DFT results

When a nickel dopant on a germanium site (Ni_Ge) in cristobalite-like GeSe2 (No. 122) is calculated with r²SCAN+rVV10, the distance from the Ni atom to its nearest neighbour, Se (charge -1) is 2.30 Å, the displacement of the Ni atom from the lattice site (charge -1) is 0.02 Å, the distance from the Ni atom to its nearest neighbour, Se (charge -2) is 2.36 Å and the displacement of the Ni atom from the lattice site (charge -2) is 0.23 Å.